Calculations on B6O (R-3m) with DFT (r2SCAN) yield a density ρ of 2.62 g/cm^3, an energy above the convex hull of competing phases of -41 meV atom⁻¹ and an atomization energy per atom of 6.47 eV atom⁻¹. Experiment gives it a density of 2.64 g/cm³ (B4C type, powder).
Calculations on RbEuBi (P4/nmm) with r2SCAN+rVV10 yield a density ρ of 5.52 g/cm^3, an energy above the convex hull of competing phases of 12 meV atom⁻¹ and an atomization energy per atom of 2.74 eV atom⁻¹.
Calculations on Ta3WC4 (No. 156) with DFT (r2SCAN) yield a density ρ of 14.64 g/cm^3, an energy above the convex hull of competing phases of 71 meV atom⁻¹, an atomization energy per atom of 8.28 eV atom⁻¹ and a N(EF) of 0.33 per eV per atom.
Calculations on Ba5I2O12 (No. 166) (without spin polarization) with DFT (PBE) yield a density ρ of 5.87 g/cm^3 and an atomization energy per atom of 4.40 eV atom⁻¹.
Calculations on Dy2MgPd2 (No. 127) with DFT (PBE) yield a density ρ of 8.33 g/cm^3, an energy above the convex hull of competing phases of 4 meV atom⁻¹ and a N(EF) of 0.73 per eV per atom.
Calculations on KNa2BiF6 (No. 31) with DFT (r2SCAN) yield a density ρ of 4.94 g/cm^3, an energy above the convex hull of competing phases of 42 meV atom⁻¹ and an atomization energy per atom of 3.87 eV atom⁻¹.
With DFT (PBE), we obtain for Mg2NiGe (I4/mmm) a density ρ of 4.61 g/cm^3, an energy above the convex hull of competing phases of 226 meV atom⁻¹, an atomization energy per atom of 2.97 eV atom⁻¹ and a N(EF) of 0.41 per eV per atom.
Calculations on C2H4N3S2Cl (No. 2) with r2SCAN+D4 yield a density ρ of 1.82 g/cm^3 and an energy above the convex hull of competing phases of 116 meV atom⁻¹.